{"compound": "SnGe5C2", "space_group": "Cmm2", "method": "DFT-LDA", "formation energy [eV/atom]": 0.6}
{"compound": "BaIrAsO6", "space_group": "P312", "method": "hybrid DFT (HSE06)", "formation energy [eV/atom]": -1.5}
{"compound": "ZnInAlSeTe3", "space_group": "P1", "method": "DFT (r2SCAN)", "formation energy [eV/atom]": -0.6}
{"compound": "Ba2ScFeO6", "space_group": "Fm-3m", "method": "DFT (PBEsol)", "remark": "not the ground state", "formation energy [eV/atom]": -2.6}
{"compound": "Ga4SiGeS2", "space_group": "I-4", "method": "DFT-LDA", "remark": "doubtful: it includes the strain energy of another functional's geometry", "formation energy [eV/atom]": -0.3}
{"compound": "AsP3", "space_group": "P-3m1", "method": "RPA@r2SCAN", "formation energy [eV/atom]": 0.0}
{"compound": "VSiGe", "space_group": "P3212", "method": "AM05", "formation energy [eV/atom]": -0.4}
{"compound": "Sn6CSi3", "space_group": "R3m", "method": "hybrid DFT (HSE06)", "formation energy [eV/atom]": 0.4}
{"compound": "BaPtZn", "space_group": "P63/mmc", "method": "OFR2", "remark": "doubtful: it includes the strain energy of another functional's geometry", "formation energy [eV/atom]": -0.7}
{"compound": "SrNbO2", "space_group": "R-3m", "method": "vdW-DF-C09", "formation energy [eV/atom]": -2.3}
{"compound": "SnPb3", "space_group": "R3m", "method": "DFT (r2SCAN)", "formation energy [eV/atom]": 0.1}
{"compound": "Ba2BiSb2", "space_group": "Immm", "method": "TM", "remark": "doubtful: it includes the strain energy of another functional's geometry", "formation energy [eV/atom]": -0.9}
{"compound": "Na2FeBr4", "space_group": "Cmmm", "method": "DFT (r2SCAN)", "formation energy [eV/atom]": -1.4}
{"compound": "PbZnSeTe", "space_group": "R3m", "method": "BEEF-vdW", "formation energy [eV/atom]": -0.4}
{"compound": "Ba2ZnAsSb", "space_group": "P21/m", "method": "rev-vdW-DF2", "formation energy [eV/atom]": -0.9}
{"compound": "Ga2InSbTe6", "space_group": "Cm", "method": "HSE06+D3(BJ)", "remark": "doubtful: it includes the strain energy of another functional's geometry", "formation energy [eV/atom]": -0.2}